Crystal & Space group & Theory & Remark & Energy of mixing ΔE$_{mix}$ (reference states: PtAg$_{3}$ and PtAu$_{3}$, both in space group Pm-3m) [meV/atom] \\
\hline
Pt$_{2}$Ag$_{3}$Au$_{3}$ & Fmmm & DFT-r2SCAN & doubtful: the cell and its end members may not have kept one structure & -44.31 \\